Computed values

formula & space group & functional & calculated bandgap energy [eV] \\
\hline
AlInSr$_3$Si$_2$ & #44 & HSE12 & 0.00 \\